Within HSE06 fit to orders, CrSeI (Pmmn) (transition: either) is found to have a mean-field T_C or T_N from J_ij fitted to HSE06 spin-configuration energies of 311 K, a θ_CW (HSE06, fit to magnetic configurations) of 311 K and a HSE06 spin-wave bandwidth from exchange constants fitted to magnetic orderings of 75 meV.